Within rev-vdW-DF2, an ordered monolayer of the thiol C12H23F3S (R-SH → RS* + H*, R = 12,12,12-trifluorododecyl, H* on a surface anion) on bare (10-10)-oriented AlN surface (areal density 2.59 nm⁻², 2-molecule supercell) (remark: this kind of calculation missed its lab check) is found to have a molecular layer thickness, taken as the vertical distance from the uncoated surface's top atom to the layer's top atom, H not counted of 10.4 angstrom. Within rev-vdW-DF2, an ordered monolayer of the carboxylic acid C19H38O2 (R-COOH → RCOO* + ½ H2, R = octadecyl) on bare Co(0001) (4.76 molecules per nm², 1 per cell) (remark: this kind of calculation missed its lab check) is found to have a molecular layer thickness, taken as the vertical distance from the uncoated surface's top atom to the layer's top atom, H not counted of 21.6 angstrom.